Task: estimate the DFT-r2SCAN result for the point defect v_N^0 in NbMoN2 (P-6m2, #187) (supercell size: 36 atoms).
Answer: mean outward shift of the defect site's first shell of neighbours 0.000 Å and largest shift of a host atom 0.074 Å

Task: estimate the DFT-PBEsol result for Sc3In2Ga2N7 (R3m).
Answer: shear modulus (Hill average) 103.1 GPa, Young's modulus (Hill average) 264.8 GPa, elastic constant C11 384.0 GPa and elastic constant C12 138.0 GPa

Q: What does DFT-PBEsol give for the point defect Br_O in Ti3SiO (Cmcm, #63) (substituted fraction x = 1/6)?
A: The substitution energy is 7.00 eV.

Task: estimate the optB88-vdW result for the point defect Au_Ta in B-Ta2O5 (substituted fraction x = 1/12) (remark: doubtful: it includes the strain energy of another functional's geometry).
Answer: substitution energy 12.08 eV

Task: estimate the DFT-HSE06 result for Nb substituting for Sc (site 1 of 3) in Sc3Zr (C2/m) (1 in 24).
Answer: density of states within about 0.4 eV of the Fermi level 1.118 states/eV per atom

Task: estimate the GAM result for the point defect Ta_Nb (next to 6 Nb and 2 Ti) in TiNb8 (I4/mmm, #139) (substituted fraction x = 1/24).
Answer: density of states within about 0.4 eV of the Fermi level 1.526 states/eV per atom

Q: What does DFT-r2SCAN give for the (101) surface of Hf2PdH2 (I4/mmm) (12.2 Å film)?
A: The distance between the film's outermost nuclei is 11.08 Å and the shortest distance between two atoms is 1.918 Å.

Q: What does HISS give for a (100)-oriented surface of Y2MnAsO8 (I-4m2, #119) (t_film = 7.1 Å)?
A: The electron affinity is 4.55 eV.

Q: What does rMS-RPBEl give for the point defect v_Al^0 in Mg3PdGa2Al3 (P31m, #157) (supercell size: 27 atoms)?
A: The density of states within about 0.4 eV of the Fermi level is 0.368 states/eV per atom.

Q: What does DFT (LDA) give for Cu substituting for Zn in AgZn2Ga (P4/mmm) (1 in 16) (remark: doubtful: it includes the strain energy of another functional's geometry)?
A: The substitution energy is -0.24 eV.

Q: What does r2SCAN+rVV10 give for the point defect v_Co^0 in Fe3Co (P4/nmm, #129) (supercell size: 32 atoms)?
A: The density of states within about 0.4 eV of the Fermi level is 0.453 states/eV per atom, the spin polarisation near the Fermi level is -42.42 %, the net spin moment of the cell is 78.21 μB and the largest spin moment on one atom is 2.992 μB.

Task: estimate the r2SCAN+rVV10 result for GeBiSbTe4 (P21/m, #11).
Answer: hole mass (harmonic mean over directions) 0.126 m_e and energy of mixing from GeBi2Te4 and GeSb2Te4 in the R-3m structure 0.068 meV/atom

Task: estimate the DFT-HSE06 result for the point defect Bi_Sb (next to 2 Nb and 8 Ti) in Ti8Nb2CrSb5 (C2, #5) (substituted fraction x = 1/10).
Answer: density of states within about 0.4 eV of the Fermi level 0.557 states/eV per atom

Task: estimate the DFT-HSE06 result for a (11-20)-oriented surface of Ba4N2HBr (R-3m, #166) (t_film = 4.0 Å).
Answer: theoretical smallest direct gap 1.656 eV

Task: estimate the DFT-r2SCAN result for K2FeRuO6 (R3m, #160).
Answer: energy of formation -1.40 eV/atom

Task: estimate the DFT-PBEsol result for the (11-20) surface of Cd4SnS4Se (R3m) (3.9 Å film).
Answer: ionization energy 5.86 eV